Computed values

Formula & Symmetry & System & Method & Volume [Å³/atom] \\
\hline
Sc3Mn2PtGe3 & Amm2 & spins alternating (010) planes & vdW-DF2 & 18 \\